{"compound": "CaLa2CBi", "space_group": "P4/mmm, tetragonal", "method": "r2SCAN+rVV10", "unscreened free-carrier plasma energy ħω_p [eV]": 3.06, "minimum principal-axis bare plasma energy ħω_p,min [eV]": 2.89, "lowest bulk plasmon energy [eV]": 7.62, "α_s (opaque sample) [%]": 61, "visible light transmittance of a 10 nm film [%]": 44, "width of the hyperbolic region [eV]": 0.00}